Calculated properties

Crystal; Symmetry; Method; Remark; Formation energy [eV per atom]
cubic Ta3Ni20B6; Fm-3m; DFT (PBE); -; -0.38
monoclinic Na2SnCSbO7; P21/m; DFT (PBEsol); -; -1.56
orthorhombic NbW; Cmmm; DFT (PBE); -; -0.05
trigonal TiSnS2Se2; P3m1; DFT-LDA; -; -0.87
PbGeSi4N8; Pm; DFT (r2SCAN); -; -0.59
SnWO5; I4mm; DFT (PBEsol); doubtful: it includes the strain energy of another functional's geometry; -1.65
monoclinic Cr3MoAs4; P2/m; MACE-MPA-0 (machine-learned potential); doubtful: it relaxed to a cell whose proportions differ from the given one's by over 8%; -0.14
trigonal ordered In0.5Ga0.5As0.75Sb0.25; P3m1; PET-OMat-S (machine-learned potential); doubtful: it includes the strain energy of another functional's geometry; -0.18
tetragonal HfTaTi2O8; P-4m2; SevenNet-l3i5 (machine-learned potential); -; -2.95
orthorhombic ScPb2TaO6; Amm2; rev-vdW-DF2; doubtful: it includes the strain energy of another functional's geometry; -2.56
tetragonal GeHf5N8; I-4; PET-OMat-S (machine-learned potential); -; -1.27
cubic NbAs2; Pa-3; PET-OMat-S (machine-learned potential); -; 0.16